DFT results

AgTe2O5 [C2/c, no. 15], +0.8% equibiaxial strain in (001)
functional: rev-vdW-DF2
density of states within about 0.4 eV of the Fermi level: 0.253 states/eV per atom
energy relative to the unstrained cell: 0.541 meV/atom
mean in-plane stress, positive in tension: 0.847 GPa

Sn2SbTe2Se [Pm]
functional: HSE06
density of states within about 0.4 eV of the Fermi level: 0.182 states/eV per atom

HfScCu2Si2 [P21/m, no. 11], -1.2% equibiaxial strain in (100)
functional: PBEsol
density of states within about 0.4 eV of the Fermi level: 0.449 states/eV per atom
energy relative to the unstrained cell: 4.263 meV/atom
mean in-plane stress, positive in tension: -3.753 GPa

Zr4Cu3Ni5Sn4 [P-43m, no. 215]
functional: LDA
density of states within about 0.4 eV of the Fermi level: 0.361 states/eV per atom

NbW2MoS8 [P3m1, no. 156], [1-100] axis strained uniaxially by +2.4%
functional: rVV10
density of states within about 0.4 eV of the Fermi level: 0.209 states/eV per atom
energy relative to the unstrained cell: 5.999 meV/atom
uniaxial stress, positive in tension: 4.227 GPa

SnPbGe3Si [Cm, no. 8], ordering with Cm symmetry, 57% of pairs unlike
functional: PBEsol
remark: doubtful: it relaxed to a cell whose proportions differ from the given one's by over 8%
density of states within about 0.4 eV of the Fermi level: 0.096 states/eV per atom
energy relative to the Cm order with 71% unlike pairs: 1.565 meV/atom

Zr4Pt7Ge6 [Im-3m, no. 229], under an applied pressure of 10 GPa
functional: SCAN
density of states within about 0.4 eV of the Fermi level: 0.689 states/eV per atom

Ti2NbNi3Cu3Al3 [Imm2, no. 44], under an applied pressure of 5 GPa
functional: HSE06
density of states within about 0.4 eV of the Fermi level: 0.217 states/eV per atom

Hf5Zr3Pt2Cu2 [Cm, no. 8], under an applied pressure of 6 GPa
functional: PBEsol
density of states within about 0.4 eV of the Fermi level: 0.641 states/eV per atom

Nb2Se5 [C2/m]
functional: PBEsol
density of states within about 0.4 eV of the Fermi level: 0.431 states/eV per atom

MnFeCd [Pnma]
functional: HSE06
density of states within about 0.4 eV of the Fermi level: 0.301 states/eV per atom
spin polarisation near the Fermi level: -19.41 %
largest spin moment on one atom: 4.327 μB

Al6N3P2As [Pmm2, no. 25]
functional: vdW-DF-C09
density of states within about 0.4 eV of the Fermi level: 0.142 states/eV per atom

Zr3GeP [Cmcm, no. 63]
functional: PBEsol
density of states within about 0.4 eV of the Fermi level: 0.587 states/eV per atom

FePd3Pt5 [Imm2, no. 44], collinear AFM, moments changing sign from one (110) plane to the next
functional: r²SCAN
density of states within about 0.4 eV of the Fermi level: 0.969 states/eV per atom
largest spin moment on one atom: 3.637 μB
energy relative to the ferromagnetic start: 134.7 meV per Fe atom

NbW3SSe7 [P3m1], at 4.5 GPa
functional: r2SCAN+D3(BJ)
density of states within about 0.4 eV of the Fermi level: 0.209 states/eV per atom

ZnGd3O [R-3m, no. 166]
functional: LDA+U+SOC
density of states within about 0.4 eV of the Fermi level: 0.623 states/eV per atom
largest spin moment on one atom: 6.942 μB
largest orbital moment on one atom, in size: 0.002 μB

Y4BSeS2 [Imma, no. 74], ordering with Imma symmetry, 62% of pairs unlike
functional: PBEsol
density of states within about 0.4 eV of the Fermi level: 0.323 states/eV per atom
shear modulus (Hill average): 62.14 GPa
Young's modulus (Hill average): 153.9 GPa
highest zone-centre vibration of the computed cell: 375.0 cm⁻¹
energy relative to the Cmmm order: 74.47 meV/atom
Poisson's ratio (Hill average): 0.238

Ni12AlP3 [P4/mmm, no. 123], +1.6% biaxial strain in (100), no Poisson relaxation
functional: PBEsol
density of states within about 0.4 eV of the Fermi level: 0.783 states/eV per atom
energy relative to the unstrained cell: 7.934 meV/atom
mean in-plane stress, positive in tension: 7.303 GPa

HfZr3Zn2Al6 [R3m, no. 160]
functional: PBEsol
density of states within about 0.4 eV of the Fermi level: 0.509 states/eV per atom

Ta5WMo6 [Immm]
functional: BLYP
density of states within about 0.4 eV of the Fermi level: 0.609 states/eV per atom

MgZnLa2In2 [Cmcm, no. 63]
functional: SCAN+rVV10
density of states within about 0.4 eV of the Fermi level: 0.871 states/eV per atom

Sc2Hf6AsP3 [Amm2], on the lattice of Sc2Ti6AsP3
functional: r²SCAN
density of states within about 0.4 eV of the Fermi level: 0.491 states/eV per atom

WTa3Te8 [P-6m2, no. 187], under an applied pressure of 4 GPa
functional: MS0
density of states within about 0.4 eV of the Fermi level: 0.573 states/eV per atom

SrCoPdO6 [P-31m], +2% uniaxial strain along [0001]
functional: WC
remark: doubtful: a missing or small moment may come from starting with too little spin, or none
density of states within about 0.4 eV of the Fermi level: 0.679 states/eV per atom
spin polarisation near the Fermi level: -21.05 %

NbMoTi2O8 [C222, no. 21]
functional: r²SCAN
density of states within about 0.4 eV of the Fermi level: 0.230 states/eV per atom
spin polarisation near the Fermi level: 78.36 %
largest spin moment on one atom: 2.187 μB

TiWNi2Si2 [P21/m, no. 11], under an applied pressure of 5 GPa
functional: LAK
density of states within about 0.4 eV of the Fermi level: 0.571 states/eV per atom

TaNbWMo [P4/nmm]
functional: HSE06
density of states within about 0.4 eV of the Fermi level: 0.629 states/eV per atom

NbPdSi [Pnma], +1% uniaxial strain along [100]
functional: WC
density of states within about 0.4 eV of the Fermi level: 0.565 states/eV per atom

Nb2Mn3Au [P63/mmc]
functional: HISS
remark: doubtful: it relaxed to a cell whose proportions differ from the given one's by over 8%
density of states within about 0.4 eV of the Fermi level: 0.581 states/eV per atom

Sc3InB2N6 [Amm2, no. 38]
functional: r2SCAN-L
density of states within about 0.4 eV of the Fermi level: 0.100 states/eV per atom

V5C6 [Cmmm, no. 65]
functional: PBEsol
density of states within about 0.4 eV of the Fermi level: 0.553 states/eV per atom

MoPdSi [Pnma, no. 62]
functional: PBEsol
density of states within about 0.4 eV of the Fermi level: 0.733 states/eV per atom
shear modulus (Hill average): 80.38 GPa
Young's modulus (Hill average): 216.2 GPa
Poisson's ratio (Hill average): 0.345
longitudinal speed of sound in a polycrystal: 6.113 km/s
transverse speed of sound in a polycrystal: 2.976 km/s